First-principles data

BaUTe4 in C2/m, no. 12 | r2SCAN | D(E) averaged from about 0.4 eV below to about 0.4 eV above EF 0.439 states/eV per atom | spin polarisation near the Fermi level 78.34 % | highest spin moment of any atom 2.351 μB
Ti5SbP2 in I4/mcm, no. 140, Cl substituting for P (Cl_P), 25% Cl | HSE06 | D(E) averaged from about 0.4 eV below to about 0.4 eV above EF 0.384 states/eV per atom
ZrNbMoN3 in P-3m1, no. 164, In substituting for Mo (In_Mo), 1 in 8 | HSE06 | D(E) averaged from about 0.4 eV below to about 0.4 eV above EF 0.295 states/eV per atom
ordered BaMg2In1.5Ga0.5 in C222, no. 21, Sn substituting for In (Sn_In) (5-fold site), 1 in 9 | r2SCAN+D3(BJ)-ATM | D(E) averaged from about 0.4 eV below to about 0.4 eV above EF 0.530 states/eV per atom
TiTaNbRu3 in P4mm, no. 99, neutral Ta-on-Ti antisite defect (Ta_Ti), 24-atom cell | PBEsol | D(E) averaged from about 0.4 eV below to about 0.4 eV above EF 0.780 states/eV per atom
Zr4AgZn in P4/mmm, no. 123 | r2SCAN+D3(BJ)-ATM+SOC | D(E) averaged from about 0.4 eV below to about 0.4 eV above EF 0.716 states/eV per atom
Al3BN2P2 in P3m1, no. 156, neutral B-on-Al antisite defect (B_Al) (site 2 of 3), 32-atom cell | r2SCAN-L | D(E) averaged from about 0.4 eV below to about 0.4 eV above EF 0.073 states/eV per atom
K2NaZnF6 in I4/m, no. 87 | optB86b-vdW | D(E) averaged from about 0.4 eV below to about 0.4 eV above EF 0.610 states/eV per atom